crystal & symmetry & system & functional & Y Bader charge q (ground state) [e] \\
\hline
HfZrO$_4$ (hafnium zirconate) & Pc, No. 7 & yttrium–scandium defect pair (Y$_\text{Zr}$–Sc$_\text{Hf}$), polar orthorhombic phase, Hf and Zr in alternate (001) planes, charge 0, atom: Y with 7 O at 2.19 to 2.36 Å, part of the defect & DFT (r2SCAN) & 2.24 \\